orthorhombic KCrF3 (potassium trifluorochromate(II)) (Fmmm, orthorhombic) by r2SCAN+U => conduction band edge spin splitting 0.00 eV